{"compound": "BiGeTe3", "space_group": "R-3", "method": "r2SCAN+rVV10", "shear modulus of elasticity [GPa]": 14, "tensile modulus [GPa]": 35}
{"compound": "rhombohedral SnNb2O4", "space_group": "R3m", "method": "r2SCAN+rVV10", "shear modulus of elasticity [GPa]": 35, "tensile modulus [GPa]": 89}